Simulation summary

Q: What does HSE06 give for Li2YScSe4 (P2/m)?
A: The calculated width of the largest electronic gap close to EF is 2.234 eV and the calculated electronic gap between occupied and empty levels is 2.234 eV.